First-principles data

- AgCuGa (P-6m2): r²SCAN lattice parameter along the a axis 4.277 angstrom, lattice constant c 2.807 angstrom, density 9.005 g/cm³, average nearest-neighbor distance 2.582 angstrom
- Al4CN2O (I-42m): r²SCAN lattice parameter along the a axis 4.387 angstrom, lattice constant c 8.954 angstrom, density 3.159 g/cm³, average nearest-neighbor distance 1.906 angstrom, d_min(O–first shell) 1.956 angstrom, maximum first-shell O–neighbour separation r_max 1.956 angstrom